DFT results

Cu2GaAlTe2Se2 (C2) by r2SCAN -> density 5.397 g/cm³, mean NN distance 2.473 Å, unit-cell edge length a 8.247 Å, lattice parameter b 11.52 Å, c 5.826 Å, lattice parameter β (conventional cell) 134.9 deg
Ta2WNbP4 (P-6m2) by r2SCAN -> density 10.23 g/cm³, mean NN distance 2.507 Å, unit-cell edge length a 3.301 Å, c 13.12 Å, average distance from the Nb site to its 6 nearest neighbors 2.535 Å
LaZrAg2Sb2 (lanthanum zirconium silver antimonide) (No. 164) by r2SCAN -> density 7.978 g/cm³, mean NN distance 2.881 Å, unit-cell edge length a 4.660 Å, c 7.631 Å, average distance from the Ag site to its 7 nearest neighbors 2.933 Å
BiSe2 (Ibam) by r2SCAN -> density 7.208 g/cm³, mean NN distance 2.947 Å, unit-cell edge length a 5.828 Å, lattice parameter b 7.611 Å, c 15.24 Å, avg. 1NN shell distance (Se site) 2.933 Å
ordered CuIn0.5Ga0.5O2 (No. 12) by r2SCAN -> density 6.310 g/cm³, mean NN distance 1.902 Å, unit-cell edge length a 11.65 Å, lattice parameter b 3.132 Å, c 5.477 Å, lattice parameter β (conventional cell) 98.50 deg
ordered Rb0.5Na0.5TlSi (No. 99) by r2SCAN -> density 5.282 g/cm³, mean NN distance 3.074 Å, unit-cell edge length a 4.646 Å, c 8.350 Å, average distance from the Tl site to its 4 nearest neighbors 2.888 Å
ZnHOF (No. 31) by r2SCAN -> density 4.682 g/cm³, mean NN distance 1.431 Å, unit-cell edge length a 3.089 Å, lattice parameter b 5.087 Å, c 4.577 Å, minimum nearest-neighbour distance for Zn 2.031 Å
Ir7Ga intermetallic (No. 225) by r2SCAN -> density 20.72 g/cm³, mean NN distance 2.717 Å, unit-cell edge length a 7.684 Å, average distance from the Ir site to its 12 nearest neighbors 2.717 Å
ScIr2Ga intermetallic (No. 225), -2% biaxial strain parallel to (110) by r2SCAN -> density 14.17 g/cm³, mean NN distance 2.634 Å, min. Ir–1NN distance 2.632 Å, maximum first-shell bond length around iridium 2.706 Å, strain perpendicular to the (110) plane 1.564 %
SrLaNO (R3m) by r2SCAN -> density 5.869 g/cm³, mean NN distance 2.543 Å, Sr–neighbour distance averaged over the 6 closest atoms 2.686 Å
TiNbV4 (F-43m) by r2SCAN -> density 6.411 g/cm³, mean NN distance 2.650 Å, unit-cell edge length a 7.094 Å, average distance from the Ti site to its 16 nearest neighbors 2.973 Å
ordered Ge0.25Sn0.75Te0.75Se0.25 (No. 38) by r2SCAN -> density 6.026 g/cm³, mean NN distance 2.918 Å, unit-cell edge length a 4.326 Å, lattice parameter b 12.39 Å, c 9.156 Å, average distance from the Ge site to its 6 nearest neighbors 3.112 Å